{"compound": "BaCa2Pb3S6", "space_group": "C2/m", "method": "DFT-PBEsol", "average volume per atom [Å³ per atom]": 26}
{"compound": "Ir5Tl", "space_group": "Cmmm", "system": "in the unit cell of Pt5Tl", "method": "DFT-r2SCAN", "average nearest-neighbor distance [Å]": 2.724, "average distance from the Ir site to its 12 nearest neighbors [Å]": 2.835}
{"compound": "AgGa2W", "space_group": "P4/mmm", "method": "DFT-PBEsol", "minimum optical phonon frequency ω_min at the Γ point (imaginary modes negative) [cm⁻¹]": 14.85}
{"compound": "BiIO2Sn", "space_group": "I4mm", "method": "rev-vdW-DF2", "formation energy per atom [eV atom⁻¹]": -1.3}
{"compound": "ClLiMgSe", "space_group": "R3m", "method": "DFT-HSE06", "conduction-band effective mass [m₀]": 0.30}
{"compound": "Ga2Al2TeS3Se2", "space_group": "P1", "method": "DFT-r2SCAN", "ρ_calc [g/cc]": 3.808, "average nearest-neighbor distance [Å]": 2.297, "unit-cell edge length a [Å]": 6.672, "b lattice parameter [Å]": 6.697, "unit cell dimension c [Å]": 6.843, "average bond length from S to its 2 closest atoms [Å]": 2.240}
{"compound": "scheelite LuNbO4", "space_group": "I41/a", "method": "DFT (LDA)", "remark": "doubtful: it includes the strain energy of another functional's geometry", "formation energy per atom [eV atom⁻¹]": -3.5}
{"compound": "SeSr4Te3", "space_group": "Cmmm", "method": "DFT (LDA)", "K0 [GPa]": 42}
{"compound": "GaNi4Ti", "space_group": "F-43m", "method": "PET-OMat-S (machine-learned potential)", "longitudinal sound speed in the polycrystalline material [km s⁻¹]": 5.928, "polycrystalline transverse sound velocity [km s⁻¹]": 3.093, "Debye characteristic temperature from elastic data [K]": 446.7}
{"compound": "AlAu4Ba2GaGe2", "space_group": "C222", "method": "DFT-r2SCAN", "formation energy per atom [eV atom⁻¹]": -0.6}
{"compound": "CuNaSe", "space_group": "P63/mmc", "method": "DFT-PBEsol", "minimum optical phonon frequency ω_min at the Γ point (imaginary modes negative) [cm⁻¹]": 43.29}
{"compound": "Ca5O6Sr", "space_group": "C2/m", "system": "(001)-plane biaxial strain: -1.5%", "method": "G0W0+BSE", "real part of the complex refractive index at 589 nm with excitonic effects": 1.939}
{"compound": "HfMgN2", "space_group": "R-3m", "system": "under 7.5 GPa", "method": "SCAN0", "theoretical E_gap [eV]": 3.2}
{"compound": "M'-type yttrium orthotantalate", "method": "HSE06+BSE", "Eb (lowest direct exciton) [eV]": 1.141, "E_opt (first bright exciton) [eV]": 5.449, "real part of the complex refractive index at 589 nm with excitonic effects": 2.187}
{"compound": "tricesium arsenide", "space_group": "Fm-3m", "method": "DFT-HSE06", "theoretical E_gap [eV]": 1.2}
{"compound": "Al4Te2SeS", "space_group": "R3m", "method": "HSE06+D3", "theoretical Eg (direct) [eV]": 2.318}
{"compound": "La2O3Y", "space_group": "P-3m1", "method": "DFT-HSE06", "remark": "without LO-TO splitting", "highest-frequency Γ mode without LO–TO splitting [cm⁻¹]": 387}
{"compound": "OScTi", "space_group": "P4/nmm", "method": "DFT-r2SCAN", "unit-cell edge length a [Å]": 3.158, "unit cell dimension c [Å]": 7.973, "ρ_calc [g/cc]": 4.545, "average nearest-neighbor distance [Å]": 2.201}
{"compound": "Zr6Zn2AlIn3", "space_group": "I4mm", "system": "on the lattice of Ti6Zn2AlIn3", "method": "PET-OMAD-S (machine-learned potential)", "minimum optical phonon frequency ω_min at the Γ point (imaginary modes negative) [cm⁻¹]": 101.5}
{"compound": "Ge3Si7", "space_group": "Imm2", "system": "+1% uniaxial strain along [010]", "method": "r2SCAN+rVV10", "elastic strain energy [meV per atom]": 1.049, "uniaxial normal stress (compression negative) [GPa]": 1.615}
{"compound": "C2H3AgClN", "space_group": "P21/m", "system": "under 4.5 GPa", "method": "PET-OMat-S+D3(BJ) (machine-learned potential)", "remark": "without LO-TO splitting", "highest-frequency Γ mode without LO–TO splitting [cm⁻¹]": 3068}
{"compound": "HfMnO3", "space_group": "R-3", "method": "DFT-PBEsol", "formation energy per atom [eV atom⁻¹]": -2.6}
{"compound": "Cs2KLa3Se3Te3", "space_group": "P1", "method": "DFT-r2SCAN", "static relative permittivity": 13}
{"compound": "AlF6Sc", "space_group": "Fm-3m", "system": "in the unit cell of YAlF6", "method": "DFT-r2SCAN", "minimum optical phonon frequency ω_min at the Γ point (imaginary modes negative) [cm⁻¹]": 116.4, "direction-averaged optical dielectric constant": 1.980, "zero-frequency electronic refractive index (directional average)": 1.407, "birefringence (ne − no)": 0.000}